Simulation summary

Compound & Case & Functional & Atomic charge of the reacting Si atom at the transition state from Bader analysis [e] & Atomic charge of the reacting N atom at the transition state from Bader analysis [e] & Atomic charge of the reacting Cl atom at the transition state from Bader analysis [e] & Atomic charge of the reacting H atom at the transition state from Bader analysis [e] \\
\hline
hydroxylated α-cristobalite SiO2(101) with 4.9 single silanols per nm² & etch step (*NH)(*O)2SiF + HCl(g) → (*O)2SiClF···*NH2 (HCl adding across the Si-N back bond; NH in place of one of the site's O neighbours), 1.63 nm^2 surface supercell & r2SCAN+rVV10 & 3.31 & -1.74 & -0.76 & 0.49 \\